DFT results

At the r2SCAN meta-GGA level, rhombohedral Pb2SbBr (R-3m) shows a min. optical phonon freq. at Γ (imag. as negative) of 46.23 cm-1.